Simulation summary

A Ga atom (neighbours O at 1.83, 1.87, 1.90 and 1.91 Å; nearest metal Ga at 2.91 Å; 1.85 Å from the defect) at an O vacancy (charge +1; the missing O was bonded to 3 Ga; nearest metals Ga at 1.7 Å, Ga at 1.9 Å, Ga at 2.1 Å, Ga at 2.8 Å and Zn at 3.1 Å) in Ga-Zn-O in the amorphous phase (Ga:Zn at. ratio 5:1) was studied in LAK on r2SCAN geometries (remark: not checked against measurements; a learned potential made the glass; the isotropic part lacks core polarization; this form is never the stable one in HSE06), where its isotropic ⁶⁹Ga hyperfine coupling equals 191 MHz, its principal ⁶⁹Ga hyperfine value (smallest in size) equals 168 MHz, its principal ⁶⁹Ga hyperfine value (middle in size) equals 171 MHz and its principal ⁶⁹Ga hyperfine value (largest in size) equals 233 MHz.
the surface step CH3C(C)CHC(CH2)CH2* + O* → CH3C(C)CC(CH2)CH2* + OH* on the (10-15) face of ruthenium was studied in RPBE//rev-vdW-DF2, where its activation barrier from the separately adsorbed reactants equals 1.79 eV.
Within PBEsol, niobium nitride (NbN) in Fm-3m, no. 225 (in tension along [110], other stresses relaxed) (remark: the same calculation in r2SCAN missed its lab check; in r2SCAN the structure is unstable, or nearly so, even before it's strained; earlier instabilities weren't tested) is found to have an ideal tensile strength (first peak of the true stress) of 14.5 GPa.
the surface dissociation step CH3C(C)CH2* + * → CH3C(C)CH* + H* on Al/Ni-terminated NiAl(110) was studied in rev-vdW-DF2 (remark: not checked against measurements), where its reaction energy (each species adsorbed separately) equals 0.19 eV.
a free-standing (210) film of 3 cation layers cut from brookite (Pbca) TiO2 (indexed on a 9.2 × 5.4 × 5.1 Å cell, bare) was studied in r2SCAN+rVV10 (remark: the same calculation in HSE06 missed its lab check; the k-mesh can miss a band edge), where its ionisation energy (from the bulk band edge, mean of both faces) equals 7.52 eV.
Within PBEsol ΔSCF on r2SCAN+rVV10 geometries, a surface Ru atom (bonded to 6 Al and 4 Ru, and to I of the adsorbate; 0.1 Å above the adsorbate-free surface's top heavy atom; one of 2 alike) beside intact adsorbed SiH2I2 on bare, unpassivated (110) RuAl (coverage 1.00 per nm²) (remark: its lab check passed, but had no case like this; its calibration, in a metal, may not carry over; at best metastable, as a reacted form is lower) is found to have a core-level Ru 3d5/2 binding energy (from the Fermi level, calibrated to one measured line) of 278.80 eV.
the HF-promoted aqueous-phase hydrolysis of the Ge-Si linkage in the Ge(SiH3)(OH)2-SiH3 cluster representing SiGe (3 further explicit waters, etchant at 1 mol/L, an alternative to the lowest path found, direct path with no adduct) was studied in r2SCAN-D4/SMD//B3LYP-D4 (remark: this method missed its lab check; ωB97M-V's barriers for Ge and SiGe are far above those from measured etch rates), where its Gibbs energy barrier at 25 °C (largest rise from the reactants or any minimum reached first) equals 155.0 kJ/mol.
Within HSE06, a single O adatom on 2% biaxially tensile-strained freestanding monolayer 2H-WSe2 is found to have a most stable charge with Fermi level in mid gap of 0.00 e and an only stable charge of 0.00 e.